At the r2SCAN+rVV10 level, anatase TiO2 (101) (bulk I41/amd, free-standing slab, 6 cation layers) (2×1 cell, bare, doped with 2 Sm for Ti and 1 O vacancy per 39 Å² cell, dopants in the middle layers) (remark: not checked against measurements) shows an effective coordination number averaged over Sm sites of 5.55, an average bond length d_avg at the Sm site of 2.311 Å, an average Bader charge on the samarium atoms of 2.18 e, a closest Sm···Sm contact distance of 3.60 Å, a shortest Sm–V_O distance of 0.84 Å and an average change in host bond vectors far from the dopant sites of 0.06 Å.